Computed values

FrOsF6 (space group No. 148) by r2SCAN (remark: doubtful) => effective mass of electrons 6.54 mₑ
NbNi2 (space group No. 71) by r2SCAN => longest Ni bond length in the first coordination shell 2.804 angstrom
ScAu2Cd (space group No. 225) by HSE06 (remark: doubtful: it includes the strain energy of another functional's geometry) => E_form -0.6 eV atom⁻¹
TlK4CuO2S (space group No. 123) by LDA => G_VRH 12.62 GPa, polycrystalline Young's modulus (Hill) 33.72 GPa, C11 59.44 GPa, C12 7.75 GPa, C13 25.23 GPa
BaRh2GeAs (space group No. 107), +1.5% biaxial strain in the (001) plane by r2SCAN => volume 22 Å^3/atom
ZnSnS2 (space group No. 12) by r2SCAN+SOC (remark: doubtful: it includes the strain energy of another functional's geometry) => E_form -0.5 eV atom⁻¹
K2TiBr4Cl2 (space group No. 139) by PET-OMat-S (machine-learned potential) => volume 32 Å^3/atom
W8NbMo (space group No. 2), -4.5% biaxial strain in the (001) plane, other dimensions held by HSE06 (remark: doubtful) => density of states N(E) averaged over approximately E_F ± 0.2 eV 0.344 states/eV per atom
MgCdSn2P4 (space group I-4) by r2SCAN => a-axis length 5.918 angstrom, cell parameter along the c axis 11.54 angstrom, calculated density 4.093 g/cm³, nearest-neighbor distance averaged over all atoms 2.531 angstrom
NiPtSb2 (space group P-3m1) by PBEsol => volume 19 Å^3/atom
RaNiBr6 (space group No. 166) by SOGGA => density of states N(E) averaged over approximately E_F ± 0.2 eV 0.405 states/eV per atom
HfSSe (space group No. 156), at 6 GPa by evGW0@r2SCAN => calculated electronic band gap 0.9 eV